RPBE//r2SCAN+rVV10 predicts that gaseous InF(NMe2)2 (remark: only r2SCAN+rVV10 has a lab check's verdict) has an E_dim per dimer (negative = bound) of -1.33 eV.